Computed values

With transition-state theory with Eckart tunneling on PW6B95-D3(BJ)//ωB97X-D3(BJ), we obtain for gas-phase abstraction from TaCl₅ by GeH₃ to form TaCl₄ and GeH₃Cl (remark: not checked against measurements; overstated, as the saddle lies below the reactants; strong spin-orbit coupling is left out) a log10 of the high-pressure-limit rate constant (cm³ molecule⁻¹ s⁻¹) at 100 °C of -9.8, a log10 of the high-pressure-limit rate constant (cm³ molecule⁻¹ s⁻¹) at 200 °C of -10.4, a log10 of the high-pressure-limit rate constant (cm³ molecule⁻¹ s⁻¹) at 300 °C of -10.9 and a log10 of the high-pressure-limit rate constant (cm³ molecule⁻¹ s⁻¹) at 400 °C of -11.3.